First-principles data

IrW (space group P4/mmm, no. 123) | LAK | calculated band gap 0.00 eV
CoFeGe2Sc (space group I-4m2, no. 119) | DFT (PBEsol) | lowest optical phonon at the zone centre (negative if imaginary) 141.0 cm⁻¹
ordered K1.5Li1.5P (space group R-3m, no. 166) | r2SCAN meta-GGA (remark: without LO-TO splitting) | highest zone-center phonon frequency 562 cm-1
NO2TiY (space group I2_12_12_1, no. 24) | DFT (PBEsol) | bulk modulus 202 GPa
CuCd2GaTe4 (space group I-42m) | SevenNet-0 (machine-learned potential) | volume 32.0 Å³/atom
CsCaInBr2Cl4 (space group C2) | r2SCAN meta-GGA | static dielectric constant 5.8
Ba2PbS2SrTe2 (space group P2/m, no. 10) | M11 | calculated band gap 7.06 eV
zinc-blende AlAs (space group F-43m), +3% uniaxial strain along [110] | AK13 | calculated smallest direct gap 3.128 eV; vs observed: unstrained AlAs (zinc blende, F-43m): smallest direct gap 3.03 eV (300 K)
delta-AuSn, +2.4% biaxial strain in the (0001) plane | r2SCAN meta-GGA (remark: doubtful) | energy relative to the unstrained cell 12.46 meV/atom
GaLaNPt (space group P4/nmm, no. 129) | DFT (PBEsol) | calculated band gap 0.00 eV
Ni3Si (space group Pm-3m), +6.75% shear strain between [110] and [001] | r2SCAN meta-GGA | mean distance to the nearest neighbour 2.392 Å | shortest distance from Si to its first shell of neighbours 2.392 Å | longest distance from Si to its first shell of neighbours 2.509 Å
Mg4PbSe3Te2 (space group Cm, no. 8) | DFT (PBEsol) | shear modulus (Hill average) 7.89 GPa | Young's modulus (Hill average) 21.88 GPa | Poisson's ratio (Hill average) 0.387 | longitudinal speed of sound in a polycrystal 3.145 km/s | transverse speed of sound in a polycrystal 1.350 km/s